DFT results

When AgLiO6Ta2 [R3] is calculated with DFT-PBEsol (remark: doubtful: it includes the strain energy of another functional's geometry), the formation energy is -2.38 eV per atom.

When C2SiZr [P3m1] is calculated with AM05 (remark: doubtful: it includes the strain energy of another functional's geometry), the formation energy is 0.01 eV per atom.